We ran PBEsol on a (001) thin film of calcium iridate (CaIrO3) (thickness ~10 Å, Se replacing the outermost O atoms) and found that its density of states N(E) averaged over approximately E_F ± 0.2 eV is 0.560 states/eV per atom, its spin polarization near E_F is -3.79 % and its highest spin moment of any atom is 0.121 Bohr magnetons.
We ran HSE12s on a (010) slab of FeIr5 (space group Cm) (6.8 Å thick layer) and found that its density of states N(E) averaged over approximately E_F ± 0.2 eV is 0.550 states/eV per atom, its spin polarization near E_F is -4.00 % and its highest spin moment of any atom is 3.873 Bohr magnetons.
We ran OFR2 on a (001) thin film of TiPt4 (ca. 14 Å thick, in the ordered crystal's own setting, outermost Pt sites occupied by Ni) and found that its density of states N(E) averaged over approximately E_F ± 0.2 eV is 0.913 states/eV per atom.
We ran BEEF-vdW on PtNi2Cu3 (space group Cm) and found that its density of states N(E) averaged over approximately E_F ± 0.2 eV is 0.964 states/eV per atom.
When a (010) slab of ZrTi4Ir (space group C2/m) (9.0 Å thick layer) is calculated with HSE06, the density of states N(E) averaged over approximately E_F ± 0.2 eV is 0.669 states/eV per atom.
We ran PBEsol on a (10-10) slab of Hf2TiAl3 (space group P63/mmc) (13.9 Å thick layer) and found that its density of states N(E) averaged over approximately E_F ± 0.2 eV is 0.971 states/eV per atom.
When a (11-20) thin film of Co2NiSi3 (approximately 8 Å thick, {110} in cubic notation) is calculated with PBEsol, the density of states N(E) averaged over approximately E_F ± 0.2 eV is 0.681 states/eV per atom.
When Pd3CuGa2 (space group P4/mmm) is calculated with TM (remark: doubtful), the density of states N(E) averaged over approximately E_F ± 0.2 eV is 0.404 states/eV per atom.
We ran HSE06 on the (110) surface of SrCa2Au (space group P4mm) (10.6 Å film) and found that its density of states N(E) averaged over approximately E_F ± 0.2 eV is 0.778 states/eV per atom.
We ran HISS+SOC on a (11-20) thin film of SrPtAs (ca. 11 Å thick, in the ordered crystal's own setting, outermost Sr sites occupied by Na) and found that its density of states N(E) averaged over approximately E_F ± 0.2 eV is 0.450 states/eV per atom.
We ran r2SCAN on Ba2PtAl (space group R3m) and found that its density of states N(E) averaged over approximately E_F ± 0.2 eV is 1.028 states/eV per atom.
When a (11-20) slab of Sc4Au3In (space group R-3m) (7.2 Å thick layer) is calculated with PBEsol, the density of states N(E) averaged over approximately E_F ± 0.2 eV is 0.900 states/eV per atom.